Within optB88-vdW//rev-vdW-DF2, an adlayer of OH on Al/Co-terminated CoAl(110) (0.91 nm² cell) (remark: not checked against measurements; the surface itself rearranges) is found to have an average formation energy per adsorbate with respect to H2O and H2 gases, 17.6 adsorbates/nm² of -0.83 eV.

pyrite-type PdSb2 (r2SCAN-relaxed structure) was studied in r²SCAN, where its ballistic-limit conductance per cross-sectional area, current crossing the (001) plane equals 0.240 ×10¹⁵ S/m², its ballistic-limit conductance per cross-sectional area, current crossing the (110) plane equals 0.245 ×10¹⁵ S/m² and its ballistic-limit conductance per cross-sectional area, current crossing the (111) plane equals 0.245 ×10¹⁵ S/m².

the first transition state in the aqueous cleavage of the Si-O bond of Si(OH)3-OAl(OH)2(H2O) (a cluster model of a silicate of Al) by HF (3 further explicit waters, etchant at 1 mol/L, associative path; at this point: Si-F forms and 2 H transfers) was studied in B3LYP-D4/C-PCM, where its Si-O bond distance (bond to the leaving group) equals 1.627 angstrom, its magnitude of the imaginary vibrational frequency equals 297 1/cm, its Si···F distance for the bond being formed equals 1.899 angstrom and its angle between the forming bond and the leaving-group bond equals 89 °.

an As dangling bond with one As, one Ga and one In back-bond near the Al2O3/As-terminated In0.5Ga0.5As(001) interface (1.4 Å into the In0.5Ga0.5As from interface 2, the lower As-terminated (001) face of In0.5Ga0.5As against Al2O3, total charge 0, reaction: As• + NH3 → As-NH2 + H) was studied in r²SCAN (remark: one path at one site in one model; the bonds that change differ from those named; the released atom ends up bonded, not free; the products have a lower arrangement; only H's modes are counted, with one too many at the saddle; not checked against measurements), where its ZPE correction to the forward barrier (H) equals -0.161 eV, its change in forward barrier height due to zero-point energy, deuterated equals -0.114 eV, its ΔZPE of the reverse barrier with hydrogen equals -0.035 eV, its ΔE_ZPE,rev (D) equals -0.025 eV, its zero-point energy of the products minus that of the reactants, with hydrogen equals -0.126 eV and its ZPE correction to the reaction energy (D) equals -0.089 eV.

F* on Al-terminated γ-TiAl(110) was studied in rev-vdW-DF2, where its minimum adsorbate–surface F–Al distance equals 1.89 angstrom.

Within r²SCAN + T-matrix and Boltzmann transport, Ga on Al's site in zinc-blende AlAs (F-43m) (neutral, 1e20 defects/cm³) (remark: this method missed its lab check) is found to have a phonon thermal conductivity at 300 K with mean free paths limited to 20 nm by boundary scattering of 8.42 W/(m K), a phonon thermal conductivity at 300 K with mean free paths limited to 100 nm by boundary scattering of 20.4 W/(m K) and a phonon thermal conductivity at 300 K with mean free paths limited to 1000 nm by boundary scattering of 40.6 W/(m K).

Within PBE0-D3(BJ), gaseous AlF3(NH2Me) is found to have a R(Al-F), central atom-ligand of 1.657 angstrom, a R(Al-N), central atom-ligand of 1.981 angstrom, an IAO net atomic charge on the central aluminum atom of 1.63 e and a q(Al) of the central atom from Bader analysis of 2.56 e.

W on Si's site in diamond cubic Si (Fd-3m) (with the pure elements as reservoirs) was studied in HSE (remark: a hybrid suits this metal reservoir poorly; not checked against measurements), where its defect formation energy with EF halfway between the VBM and CBM equals 3.84 eV, its thermodynamically stable charge state at EF = E_VBM + Eg/2 equals 0.00 e, its formation energy at the VBM for charge state 0 equals 3.84 eV and its formation energy at the VBM for charge state -1 equals 4.92 eV.

Cl trapped at a vacancy of Ni in NiAl (Pm-3m) was studied in r²SCAN+rVV10 on rescaled r²SCAN geometries (remark: not checked against measurements; the small cell strains the interstitial, raising its energy), where its log₁₀(N_vac/N_host) for a trapped Cl fraction of 0.5 at T = 100 °C equals -43.8, its log₁₀(N_vac/N_host) for a trapped Cl fraction of 0.5 at T = 400 °C equals -24.6 and its log₁₀(N_vac/N_host) for a trapped Cl fraction of 0.5 at T = 800 °C equals -15.7.

Within r²SCAN+rVV10, HfO2 (polar orthorhombic, No. 29) doped with Sc on 12.5% of cation sites and F on 6.25% of anion sites (stress-free, one Hf28Sc4O60F4 SQS, monodomain, 1 = long axis, 3 = polarization direction with fluorite as the nonpolar reference) (remark: not checked against measurements) is found to have a piezoelectric coefficient e33 of -1.18 C/m2, a piezoelectric coefficient e31 of -1.44 C/m2, a piezoelectric coefficient e32 of -1.37 C/m2, a piezoelectric coefficient e15 of -0.26 C/m2 and a piezoelectric coefficient e24 of 0.51 C/m2.

Within HSE, Se on O's site in alpha-quartz SiO2 (P3221) (charge -1, spin 1/2, about C1 symmetry, nucleus: O with 2 Si at 1.61 to 1.62 Å, 4.97 Å from the atom with the most spin) (remark: this charge is never the stable one) is found to have a l = 1 component of the spin population in the atom's PAW sphere of 0.005 electrons.

Within HSE06 on r²SCAN geometries, a Zn atom (bonded to 4 O; 2.40 Å from the defect) at interstitial H (charge -1; as a hydroxyl; nearest metals Zn at 2.4 Å, Zn at 2.5 Å, Zn at 2.6 Å, In at 3.3 Å and Ga at 3.4 Å) in low-density a-InGaZnO4 model with ρ = 5.53 g·cm⁻³ (remark: such values missed their lab check; a learned potential made the glass; it may ionize in a larger cell; metals trap two of the electrons, and in HSE06 such forms are almost never as stable as charge +1; includes a lasting rearrangement of the glass; the sign means little, as η is near 1) is found to have a ⁶⁷Zn quadrupole coupling C_Q (eQV_zz/h) of -14.4 MHz.

Within ωB97M-V/SMD//B3LYP-D4, the first transition state in the aqueous cleavage of the In-N bond of In(OH)2(H2O)-NHIn(OH)2(H2O) (a cluster model of InN) by HF (3 further explicit waters, etchant at 1 mol/L, a path on which the metal first binds the new group; at this point: In-F forms) is found to have an In-N Wiberg bond order (bond to the leaving group) of 0.50, an IAO net charge q(In) of the central atom of 1.61 e, a q_IAO(leaving N) of -1.01 e and a Wiberg bond order (WBO) of the forming indium–fluorine bond of 0.10.

Within r²SCAN on r²SCAN+rVV10 geometries, an N atom (bonded to 2 C and Si) of intact adsorbed SiMe3(NMe2) on Ru(0001) surface with a 1/4 ML p(2×2) oxygen adlayer in hcp hollow sites (coverage 0.99 × 10¹⁴ cm⁻²) is found to have a ground-state Bader charge of N of -1.45 e, a Bader atomic charge q(N) in the core-hole final state, hole charge counted of -1.30 e and a number of electrons gained by the adsorbate on core-hole formation from Bader analysis, which overestimates the charge transfer of 0.35.

the gas-phase dissociative ionization e⁻ + BHMe2 → BMe2⁺ + H + 2 e⁻ was studied in ωB97M-V//ωB97X-D3(BJ) (remark: not checked against measurements), where its thermochemical threshold at 0 K equals 10.32 eV.

interstitial C near the interface of SiO2 on 4H-SiC(11-20) (0.9 Å into the amorphous SiO2 from interface 1, bonded to 1 C + 1 O at charge +2, bonded to 1 O at charge -2, Fermi level at the VBM of 4H-SiC, against graphite) was studied in HSE (remark: one site in one model; includes a wider rearrangement of the stack; the defect moves or rebonds away from this site; not converged with the cell's size; its depth differs with its charge; not checked against measurements), where its formation energy (q = -1) equals 4.98 eV and its formation energy (q = -2) equals 7.64 eV.

Within HSE06-D3//r²SCAN+rVV10, Ge(100)-(2×1) with one Cl on each dimer atom and adsorbed WF6 (not dissociated, surface concentration 0.78E14 cm-2) (remark: not checked against measurements) is found to have an adsorption energy (negative if bound) of -0.29 eV.

boron-doped diamond (Fd-3m, 1.56% of C sites substituted, 2.8×10²¹ cm⁻³) (neutral dopants on a regular lattice, r2SCAN cell of the dopant-free crystal, SOC off) was studied in HSE06 on r²SCAN geometries (remark: not checked against measurements), where its Fermi level position below the valence band maximum equals 0.521 eV and its EC − EF equals 5.607 eV.

the gas-phase dissociation SiHMeCl2⁺ → SiMeCl2 + H⁺ was studied in ωB97M-V//ωB97X-D3(BJ) (remark: not checked against measurements), where its dissociation energy at 0 K equals 6.85 eV.

Within RPBE, Si2H6 on Ir(111) bearing a (2×2) quarter layer of O at fcc sites (coverage 0.98 per nm², reacted: split into SiOH (with O from the surface, on Ir), 4 × H (on Ir) and SiH (on Ir and O), 4 Si-H and 1 Si-Si bonds opened) (remark: not checked against measurements) is found to have an energy change on reactive adsorption of the gas-phase molecule (negative if exothermic) of -5.30 eV.

an antipolar o-ZrO2 (100) film (Pbca, freestanding, 6 cation layers thick) (top and bottom surfaces each with 1 HF added per 27 Å², Miller indices of the 10.1 × 5.3 × 5.1 Å cell) was studied in HSE06 on r²SCAN+rVV10 geometries (remark: not checked against measurements; sensitive to the arrangement of H; the k-mesh can miss a band edge), where its ionization energy averaged over both surfaces equals 9.00 eV, its electron affinity χ (two-surface average) equals 3.56 eV and its calculated electronic band gap (counting any surface states) equals 5.44 eV.

aqueous-phase [Zn(NH3)(H2O)5]2+ (octahedral coordination, spin singlet) was studied in ωB97M-V/SMD//B3LYP-D4 with no outer waters, where its HOMO energy equals -11.401 eV, its orbital energy of the possibly diffuse LUMO equals 0.382 eV, its implicit solvation energy equals -889.4 kJ/mol and its μ (center-of-mass origin) equals 4.31 D.

OSiO* → SiO* + O* on the Si-terminated NbSi2(10-12) surface was studied in harmonic transition-state theory on RPBE//rev-vdW-DF2 (remark: the surface itself rearranges; the barrier may be too low, as DFT didn't follow the whole path), where its 200 °C forward rate constant, log10(k/s⁻¹) equals 7.5, its 300 °C forward rate constant, log10(k/s⁻¹) equals 8.4, its 400 °C forward rate constant, log10(k/s⁻¹) equals 9.1 and its log10 of the reverse rate constant in s⁻¹ at 300 °C, per site at unit coverages equals 6.4.

B_In in zincblende InP (q = 0, point group Td) was studied in RPBE at r²SCAN's lattice, where its B–P separation averaged over 4 neighbours of the defect's boron atom (64-site supercell, single-k-point sampling) equals 2.087 angstrom.

Within HSE, N on As's site in free-standing monolayer arsenene (buckled honeycomb) is found to have an equilibrium charge state at midgap of 0.00 e and a unique stable charge state of 0.00 e.

Within r²SCAN ΔSCF on HSE06 geometries, an Al atom (bonded to 4 N at 1.90 to 1.91 Å; 1.0 Å into the Al0.5Ga0.5N from the interface at the N face (000-1) of GaN) in a stack of coherent epitaxial film of Al0.5Ga0.5N on the (0001) surface of GaN (remark: atoms' shifts narrowly missed their lab check; one small model of the interface; the alloy is an ordered stand-in; the frozen core made Al's shifts 12% off in test molecules) is found to have a ΔEB(Al 2p) referenced to the average line position inside the Al0.5Ga0.5N of -0.10 eV.

rutile TiO2 with 1 Al for Ti and 1 P for Ti in 16 formula units (lowest arrangement found, stress-free, space group P1, the ideal rutile cell's axes a ≤ b, single domain at 0 K and fixed strain) was studied in LDA (remark: the same calculation in r2SCAN+rVV10 missed its lab check; the rutile cell can't hold a distortion that may lower it; the cell is polar, so this may be a frozen ferroelectric's response; undoped rutile TiO2 comes out much too soft), where its orientationally averaged static dielectric constant equals 106, its static dielectric constant along a equals 92.3, its static dielectric constant along b equals 91.9 and its total (ionic + electronic) dielectric constant in the c direction equals 133.

Within LAK on r²SCAN geometries, an O atom (bonded to 3 In; to 3 In and 1 Ga without the defect; 2.72 Å from the defect) at an O vacancy holding one H (charge +1; as H on metal; the missing O was bonded to 1 In and 2 Ga; nearest metals Ga at 1.8 Å, In at 2.3 Å, Ga at 2.7 Å, In at 3.6 Å and In at 3.6 Å) in amorphous InGaZnO_x (In/Ga/Zn molar ratio 4/1/1) (remark: such values missed their lab check; a learned potential made the glass; the sign means little, as η is near 1) is found to have a ¹⁷O C_Q of 2.92 MHz.

the gas-phase dissociative ionization e⁻ + Ir(PF3)3 → Ir(PF3)2 + PF3⁺ + 2 e⁻ was studied in PBE0-D3(BJ)//ωB97X-D3(BJ) (remark: not checked against measurements), where its thermochemical threshold at 0 K equals 13.18 eV.

Within r²SCAN + a Boltzmann size-effect model, rocksalt LuS (Fm-3m, cubic) ((110) single crystal, in-plane transport perpendicular to [1-10], fully diffuse surface scattering (p = 0)) (remark: not checked against measurements; its bulk resistivity comes from a calculation that missed its lab check; the phonons aren't converged) is found to have a resistivity of a 5 nm wide square wire at 295 K of 38.9 μΩ-cm, a resistivity of a 10 nm wide square wire at 295 K of 32.4 μΩ-cm and a resistivity of a 20 nm wide square wire at 295 K of 29.2 μΩ-cm.

a shorted capacitor of wurtzite Al0.75Sc0.25N (0001) between Zr-ended ZrN(111) electrodes (8 cation planes thick, ordered alloy with zigzag chains of the rarer cation, rock-salt ZrN strained to fit the film, abrupt single-domain model) was studied in HSE06 band edges on the r²SCAN+rVV10 line-up (remark: this method missed its lab check; a band edge is near the Fermi level in r2SCAN+rVV10, so carriers may spill into the film), where its conduction-band offset from the electrode Fermi level (P away from the interface) equals 0.59 eV, its EC − EF at the interface that the polarisation points towards equals 1.80 eV, its p-type Schottky barrier with polarisation pointing away from the interface equals 4.57 eV and its depth of the valence-band maximum below the electrode Fermi level (P toward the interface) equals 3.36 eV.

A Ga atom (bonded to 5 O; 3.90 Å from the defect) at interstitial H (charge -1; as H on metal; nearest metals Ga at 1.5 Å, Ga at 2.2 Å, Ga at 2.8 Å, Ga at 3.1 Å and Ga at 3.7 Å) in amorphous In-Ga mixed oxide with a molar In-to-Ga ratio of 1:2 was studied in r²SCAN (remark: such values missed their lab check; a learned potential made the glass; usually not the lowest form at this charge; includes a lasting rearrangement of the glass), where its ⁷¹Ga quadrupolar coupling constant C_Q equals -20.1 MHz and its quadrupole asymmetry parameter η equals 0.56.